Calculated properties

Calculations on CuNiSn4 [No. 166] with AM05 yield a density of states within about 0.2 eV of the Fermi level of 0.357 states/eV per atom.
With vdW-DF-cx, we obtain for WRuIr2 [P4/mmm] a density of states within about 0.2 eV of the Fermi level of 0.510 states/eV per atom and a mean Fermi velocity of 5.441 10⁵ m/s.
With OFR2, we obtain for Ba3Pt2AuAs3 [No. 155] a density of states within about 0.4 eV of the Fermi level of 0.445 states/eV per atom.
Calculations on SrRuTeO6 [P312] (-2.4% uniaxial strain along [0001], other dimensions held) with r²SCAN (remark: without LO-TO splitting) yield a highest zone-center phonon of 683 cm⁻¹.
Calculations on LiInO2 [I-42d] with r²SCAN (remark: doubtful: two programs disagree under PBEsol) yield a lattice constant c of 9.714 Å.
With HSE, we obtain for CsNa2SbSe2S2 [No. 42] a calculated band gap of 2.99 eV.
Calculations on NbMoS3Se [No. 156] (uniaxial [11-20] strain of -0.75%) with rev-vdW-DF2 yield a volume of 19.4 Å³ per atom.
Calculations on ZrMo4VN6 [R3] (on the lattice of ZrNb4VN6) with GGA-PBEsol yield a resistivity from phonons at 300 K (in the basal plane) of 34.51 μΩ cm, a resistivity from phonons at 300 K (along c) of 386.9 μΩ cm, an electron-phonon coupling constant λ of 0.619 and an electrons' mean free path at 300 K of 2.960 nm.
Calculations on HfZrO4 [I-4m2] (at 2.5 GPa) with GGA-PBEsol yield a calculated band gap of 4.05 eV.
With optB88-vdW, we obtain for ScCuTe2 [No. 113] a calculated smallest direct gap of 0.423 eV.
Calculations on chalcopyrite ZnSnP2 (1 GPa) with HSE yield a calculated band gap of 1.79 eV. In the lab, ZnSnP2 (chalcopyrite, I-42d) at ambient pressure shows a band gap of 1.45 eV.
Calculations on SrMg6InGa [P4mm] with HSE yield a volume of 24.9 Å³ per atom.
Calculations on Mg3TaN3 [No. 63] with r²SCAN (remark: doubtful: the gap is so narrow that the bands may be crossed or inverted) yield a calculated band gap of 0.06 eV.
Calculations on InGaAlSb3 [Imm2] with LDA yield a volume of 29.9 Å³ per atom.
Calculations on CoPtGe [F-43m] (on the lattice of RhPtGe) with r²SCAN+SOC yield a density of states within about 0.2 eV of the Fermi level of 0.789 states/eV per atom, a largest spin moment on one atom of 1.283 μB and a largest orbital moment on one atom, in size of 0.057 μB.
Calculations on BaPdInAl2 [I4mm] with r²SCAN+SOC yield a volume of 23.9 Å³ per atom.